DFT results

compound & space group & functional & remark & highest Γ-point phonon frequency [cm⁻¹] \\
\hline
ScAlN₂ & P-4m2, tetragonal & DFT-PBEsol & without LO-TO splitting & 653 \\